Computed values

r2SCAN+U shifted to the HSE06 gap gives VPO₄·2H₂O (space group P2₁/c) an onset of direct absorption at 1 per μm of 3.28 eV, a calculated onset above band gap of 0.17 eV, an onset of direct absorption at 10 per μm of 5.32 eV, a direct absorption at 589 nm of 0.00 per μm and an efficiency of an ideal solar cell 0.5 μm thick by direct absorption of 2.1 %. HSE predicts that PrLi₂K₅F₁₀ (space group Pnma) (remark: 4f levels left out) has a calculated band gap of 8.8 eV. r²SCAN gives Ir₈LaSr₃ (space group R3m) a net moment of 0.1 μB/atom. r2SCAN+rVV10 predicts that yttrium monobromide (space group R-3m) has a nearest neighbours (Y–Br) of 2.90 Å.